Simulation summary

| Formula | Space group | Functional | Result |
|---|---|---|---|
| orthorhombic NaAuThSe3 | Cmcm, no. 63 | r²SCAN + spin-orbit coupling | valence-band spin splitting Δ_v 0.00 meV; VB spin-splitting coefficient α 0.00 eV Å; energy separation of the spin-split conduction bands 0.00 meV; conduction-band spin-splitting coefficient α 0.00 eV Å |
| trigonal BiSnTaO6 | P-31c, no. 163 | r²SCAN + spin-orbit coupling | valence-band spin splitting Δ_v 0.00 meV; VB spin-splitting coefficient α 0.00 eV Å; energy separation of the spin-split conduction bands 0.00 meV; conduction-band spin-splitting coefficient α 0.00 eV Å |
| monoclinic potassium yttrium tungstate | C2/c, no. 15 | r²SCAN + spin-orbit coupling | valence-band spin splitting Δ_v 0.00 meV; VB spin-splitting coefficient α 0.00 eV Å; energy separation of the spin-split conduction bands 0.00 meV; conduction-band spin-splitting coefficient α 0.00 eV Å |
| trigonal lithium hexafluorozirconate | P-31m, no. 162 | r²SCAN + spin-orbit coupling | valence-band spin splitting Δ_v 0.00 meV; VB spin-splitting coefficient α 0.00 eV Å; energy separation of the spin-split conduction bands 0.00 meV; conduction-band spin-splitting coefficient α 0.00 eV Å |
| rhombohedral AgBi2SbO6 | R3, no. 146 | r²SCAN + spin-orbit coupling | valence-band spin splitting Δ_v 32 meV; energy separation of the spin-split conduction bands 410 meV |
| Ba2CaTe3 | P-3m1 | r²SCAN + spin-orbit coupling | valence-band spin splitting Δ_v 0.00 meV; VB spin-splitting coefficient α 0.00 eV Å; energy separation of the spin-split conduction bands 0.00 meV; conduction-band spin-splitting coefficient α 0.00 eV Å |
| BeAs2 | C2/c | r²SCAN + spin-orbit coupling | valence-band spin splitting Δ_v 0.00 meV; VB spin-splitting coefficient α 0.00 eV Å; energy separation of the spin-split conduction bands 0.00 meV; conduction-band spin-splitting coefficient α 0.00 eV Å |
| (NH4)2NaInF6 | Fm-3m | r²SCAN + spin-orbit coupling | valence-band spin splitting Δ_v 0.00 meV; VB spin-splitting coefficient α 0.00 eV Å; energy separation of the spin-split conduction bands 0.00 meV; conduction-band spin-splitting coefficient α 0.00 eV Å |
| MgSn2O3 | Pnma | r²SCAN + spin-orbit coupling | valence-band spin splitting Δ_v 0.00 meV; VB spin-splitting coefficient α 0.00 eV Å; energy separation of the spin-split conduction bands 0.00 meV; conduction-band spin-splitting coefficient α 0.00 eV Å |
| monoclinic BiCrO4Cl | C2/m, no. 12 | r²SCAN + spin-orbit coupling | valence-band spin splitting Δ_v 0.00 meV; VB spin-splitting coefficient α 0.00 eV Å; energy separation of the spin-split conduction bands 0.00 meV; conduction-band spin-splitting coefficient α 0.00 eV Å |
| Cu2Al2TeS3 | C2 | r²SCAN + spin-orbit coupling | valence-band spin splitting Δ_v 3 meV; VB spin-splitting coefficient α 0.13 eV Å; energy separation of the spin-split conduction bands 0.00 meV; conduction-band spin-splitting coefficient α 0.06 eV Å |
| monoclinic Ba2PoO5 | C2/c, no. 15 | r²SCAN + spin-orbit coupling | valence-band spin splitting Δ_v 0.00 meV; VB spin-splitting coefficient α 0.00 eV Å; energy separation of the spin-split conduction bands 0.00 meV; conduction-band spin-splitting coefficient α 0.00 eV Å |
| rhombohedral BaSr(SeO4)2 | R-3, no. 148 | r²SCAN + spin-orbit coupling | valence-band spin splitting Δ_v 0.00 meV; VB spin-splitting coefficient α 0.00 eV Å; energy separation of the spin-split conduction bands 0.00 meV; conduction-band spin-splitting coefficient α 0.00 eV Å |
| tetragonal stannous fluoride | P42/mnm, no. 136 | r²SCAN + spin-orbit coupling | valence-band spin splitting Δ_v 0.00 meV; VB spin-splitting coefficient α 0.00 eV Å; energy separation of the spin-split conduction bands 0.00 meV; conduction-band spin-splitting coefficient α 0.00 eV Å |
| monoclinic PbIn2Br2Cl2 | C2/m, no. 12 | r²SCAN + spin-orbit coupling | valence-band spin splitting Δ_v 0.00 meV; VB spin-splitting coefficient α 0.00 eV Å; energy separation of the spin-split conduction bands 0.00 meV; conduction-band spin-splitting coefficient α 0.00 eV Å |
| orthorhombic Sr2SnSe3F2 | Pnma, no. 62 | r²SCAN + spin-orbit coupling | valence-band spin splitting Δ_v 0.00 meV; VB spin-splitting coefficient α 0.00 eV Å; energy separation of the spin-split conduction bands 0.00 meV; conduction-band spin-splitting coefficient α 0.00 eV Å |
| orthorhombic BaGa2Se2S2 | Cccm, no. 66 | r²SCAN + spin-orbit coupling | valence-band spin splitting Δ_v 0.00 meV; VB spin-splitting coefficient α 0.00 eV Å; energy separation of the spin-split conduction bands 0.00 meV; conduction-band spin-splitting coefficient α 0.00 eV Å |
| Cs2Tl2Se3 | C2/m | r²SCAN + spin-orbit coupling | valence-band spin splitting Δ_v 0.00 meV; VB spin-splitting coefficient α 0.00 eV Å; energy separation of the spin-split conduction bands 0.00 meV; conduction-band spin-splitting coefficient α 0.00 eV Å |
| orthorhombic K3NbO2S2 | Fmm2, no. 42 | r²SCAN + spin-orbit coupling | valence-band spin splitting Δ_v 0.00 meV; energy separation of the spin-split conduction bands 0.00 meV |
| trigonal HgAs2O6 | P-31m, no. 162 | r²SCAN + spin-orbit coupling | valence-band spin splitting Δ_v 0.00 meV; VB spin-splitting coefficient α 0.00 eV Å; energy separation of the spin-split conduction bands 0.00 meV; conduction-band spin-splitting coefficient α 0.00 eV Å |
| monoclinic CsTh2(PO4)3 | C2/c, no. 15 | r²SCAN + spin-orbit coupling | valence-band spin splitting Δ_v 0.00 meV; VB spin-splitting coefficient α 0.00 eV Å; energy separation of the spin-split conduction bands 0.00 meV; conduction-band spin-splitting coefficient α 0.00 eV Å |
| monoclinic C6H4CdN4S2 | P21/m, no. 11 | r²SCAN + spin-orbit coupling | valence-band spin splitting Δ_v 0.00 meV; VB spin-splitting coefficient α 0.00 eV Å; energy separation of the spin-split conduction bands 0.00 meV; conduction-band spin-splitting coefficient α 0.00 eV Å |
| K2SbCl3F2 | P212121 | r²SCAN + spin-orbit coupling | valence-band spin splitting Δ_v 10 meV; energy separation of the spin-split conduction bands 31 meV; conduction-band spin-splitting coefficient α 0.24 eV Å |
| orthorhombic Be2Te7Cl6 | Pnnm, no. 58 | r²SCAN + spin-orbit coupling | valence-band spin splitting Δ_v 0.00 meV; VB spin-splitting coefficient α 0.00 eV Å; energy separation of the spin-split conduction bands 0.00 meV; conduction-band spin-splitting coefficient α 0.00 eV Å |
| rhombohedral Hg9(AsO4)4 | R3c, no. 161 | r²SCAN + spin-orbit coupling | valence-band spin splitting Δ_v 6 meV; energy separation of the spin-split conduction bands 0.00 meV |
| trigonal Ba3CeHf2O9 | P-3m1, no. 164 | r²SCAN + spin-orbit coupling | valence-band spin splitting Δ_v 0.00 meV; VB spin-splitting coefficient α 0.00 eV Å; energy separation of the spin-split conduction bands 0.00 meV; conduction-band spin-splitting coefficient α 0.00 eV Å |
| orthorhombic Rb2Mg5P4 | Cmcm, no. 63 | r²SCAN + spin-orbit coupling | valence-band spin splitting Δ_v 0.00 meV; VB spin-splitting coefficient α 0.00 eV Å; energy separation of the spin-split conduction bands 0.00 meV; conduction-band spin-splitting coefficient α 0.00 eV Å |
| trigonal BaZnAsH | P3m1, no. 156 | r²SCAN + spin-orbit coupling | valence-band spin splitting Δ_v 19 meV; energy separation of the spin-split conduction bands 0.00 meV; conduction-band spin-splitting coefficient α 0.14 eV Å |
| Tl2GeBrCl3 | I4mm | r²SCAN + spin-orbit coupling | valence-band spin splitting Δ_v 0.00 meV; energy separation of the spin-split conduction bands 0.00 meV |
| ZrI2Cl | Amm2 | r²SCAN + spin-orbit coupling | valence-band spin splitting Δ_v 0.00 meV; energy separation of the spin-split conduction bands 0.00 meV |
| β-barium orthotitanate | - | r²SCAN + spin-orbit coupling | valence-band spin splitting Δ_v 0.00 meV; VB spin-splitting coefficient α 0.00 eV Å; energy separation of the spin-split conduction bands 0.00 meV; conduction-band spin-splitting coefficient α 0.00 eV Å |
| KCu2ICl2 | P21/m | r²SCAN + spin-orbit coupling | valence-band spin splitting Δ_v 0.00 meV; VB spin-splitting coefficient α 0.00 eV Å; energy separation of the spin-split conduction bands 0.00 meV; conduction-band spin-splitting coefficient α 0.00 eV Å |